| Crystal | Symmetry | Method | ΔHf [eV per atom] |
|---|---|---|---|
| Ni7 Pd1 | No. 225 | r²SCAN | 0.0 |